Task: estimate the PBEsol ΔSCF on r²SCAN+rVV10 geometries result for a C atom (in a molecule with no bond to the surface; bonded to 3 H and C; C-C 1.53 Å; one of 2 alike) of intact adsorbed Zr(NEtMe)4 on amorphous SiO2 with a surface OH density of 4.1 nm⁻² (adsorbed at a surface density of 0.69 × 10¹⁴ per cm²) (remark: its lab check passed, but had no case like this; one small patch, and a learned potential made the glass; the surface is metastable, as it has a lower form; at best metastable, as a reacted form is lower).
Answer: carbon 1s ionisation energy referred to the adsorbate-free surface's vacuum level after calibration against a single measured line 290.63 eV

Q: What does r²SCAN ΔSCF on r²SCAN+rVV10 geometries give for a C atom (bonded to H and 2 C, and to Al of the surface) of intact adsorbed ZrCp(NMe2)3 on bare (0001) surface of α-Al2O3 (adsorbed at a surface density of 0.73 × 10¹⁴ per cm²) (remark: its lab check passed, but had no case like this; partly dissociated, with a bond stretched by over 18%; at best metastable, as a reacted form is lower)?
A: The carbon 1s ionisation energy referred to the adsorbate-free surface's vacuum level after calibration against a single measured line is 289.33 eV.

Task: estimate the r²SCAN ΔSCF on r²SCAN+rVV10 geometries result for a C atom (bonded to 3 H and C; one of 2 alike) of intact adsorbed acetylacetone (enol) on pristine monoclinic ZrO2(-111) (adsorbed at a surface density of 0.75 × 10¹⁴ per cm²) (remark: its lab check passed, but had no case like this; at best metastable, as a reacted form is lower).
Answer: carbon 1s ionisation energy referred to the adsorbate-free surface's vacuum level after calibration against a single measured line 289.83 eV

Q: What does HSE06 ΔSCF on r²SCAN+rVV10 geometries give for a C atom (in C4H10AlO; bonded to H, O and 2 C) of the adsorbed product of the step Si-H* + AlMe2(OiPr) → Si-AlMe(OiPr)* + CH4 on Si(100)-(2×1):H with H–Si–Si–H dimers (adsorbed at a surface density of 0.85 × 10¹⁴ per cm²) (remark: its lab check passed, but had no case like this; the product may have lower forms)?
A: The carbon 1s ionisation energy referred to the adsorbate-free surface's vacuum level after calibration against a single measured line is 290.89 eV.